Simulation summary

## Be2Hg3Zn3S8 (P3m1)
PET-OMAD-S (machine-learned potential) results
formation energy: -0.57 eV/atom

## In2GaAlO4 (#164)
SevenNet-l3i5 (machine-learned potential) results
bulk modulus: 113 GPa

## BaSrTi2O6 (#225), -3% axial strain in the [001] direction
CHGNet 0.3.0 (machine-learned potential) results
energy relative to the unstrained cell: 8.159 meV/atom
uniaxial stress, positive in tension: -7.339 GPa

## SiO2 (#46)
DFT (PBEsol) results
formation energy: -2.88 eV/atom
experimental value: SiO2 (chalcedony, P3121): formation enthalpy = -909.1 kJ/mol (298 K, derived from solubility measurements)

## Cd4Te3Se (P-43m), +1.8% shear strain between [001] and [110]
HSE06@PBE results
computed band gap: 1.28 eV

## Ga4PAs3 (#38), -3% (001) biaxial strain
PET-OMat-S (machine-learned potential) results
energy relative to the unstrained cell: 14.65 meV/atom
mean in-plane stress, positive in tension: -3.540 GPa

## CrOF, two-dimensional (2D) nanosheet
HSE06 hybrid DFT results
largest spin moment on one atom: 2.901 μB

## RbNdTe2 (#166)
WC results
net magnetic moment: 0.75 μB/atom

## CrTiMoN3 (#156)
DFT (PBEsol) results
remark: doubtful
formation energy: -0.89 eV/atom

## Zn5S3Se2 (#160), at 2 gigapascals
DFT (PBEsol) results
static dielectric constant: 9.2

## Al2Ni (#225)
optB86b-vdW results
density of states within about 0.2 eV of the Fermi level: 0.433 states/eV per atom
mean Fermi velocity: 8.958 10⁵ m/s
shear modulus (Hill average): 53.22 GPa
Young's modulus (Hill average): 138.4 GPa
elastic constant C11: 189.0 GPa
elastic constant C12: 78.28 GPa

## rock-salt KF, +1% axial strain in the [001] direction
DFT (PBEsol) results
energy relative to the unstrained cell: 0.216 meV/atom
uniaxial stress, positive in tension: 0.622 GPa